{"compound": "hydroxylated α-cristobalite SiO₂(101) (single silanols, 4.9 OH/nm²)", "system": "band of the C-C stretch of CH bonded to two C and Ru (mixed with the bend of CH bonded to two C and Ru; the higher in wavenumber of 2 such; 2 modes per cell) at the reacting site before the step O-Ru(C5H5)* + HCOOH → O-Ru(O2CH)* + CpH (earlier: RuCp2 binds at O-H and loses Cp as CpH), 1.6 nm² per periodic cell", "method": "DFT-PBEsol", "d_avg of the bonds involved in the stretching mode [angstrom]": 1.440}